[r2SCAN] underdense amorphous InGaZnO4 of density 5.24 g/cm³, O atom (of a hydroxyl; neighbours Zn at 1.97 Å (which has 4 O), In at 2.16 Å (3 O), In at 2.55 Å (6 O); H at 0.968 Å; 0.97 Å from the defect) at interstitial H (charge -1; as a hydroxyl; nearest metals Zn at 2.4 Å, In at 2.6 Å, In at 3.0 Å, Ga at 3.2 Å and Ga at 3.2 Å) (remark: not checked against measurements; a learned potential made the glass; metals trap two of the electrons, and in HSE06 such forms are almost never as stable as charge +1; includes a lasting rearrangement of the glass; without the cell's charged background, about 0.2 eV higher per unit of positive charge; with the core hole its sign may differ): initial-state O 1s binding-energy shift (relative to its element's mean in the defect-free film) = 0.98 eV, initial-state O 1s binding-energy shift (relative to the same atom without the defect) = 1.59 eV